{"formula": "Na₃NbO₈", "sg": "I-42m, no. 121", "case": "-1% equibiaxial strain in (001)", "xc": "GGA-PBE", "computed band gap [eV]": 2.84}
{"formula": "CuAl₃", "sg": "P4/mmm, no. 123", "xc": "GGA-PBEsol", "volume [Å³/atom]": 14.7}